compound & symmetry & case & method & remark & calculated energy band gap [eV] & measured \\
\hline
wurtzite MgSe & P6$_{3}$mc & - & DD-RSH-CAM & - & 4.30 & MgSe (zinc blende, F-43m): band gap = 4.05 eV (300 K) \\
CuSiP2 & I-42d & on the lattice of CuGeP2 & LDA & - & 0.00 & - \\
MgGa$_{2}$ & Fd$\bar{3}$m & - & LDA (VWN) & - & 0.00 & - \\
ordered AgIn$_{0.5}$Ga$_{0.5}$SeTe & C2 & (001) biaxial strain, ε$_{∥}$ = +3%, ε$_{⊥}$ = 0 & LDA & doubtful: the gap is so narrow that the bands may be crossed or inverted & 0.06 & - \\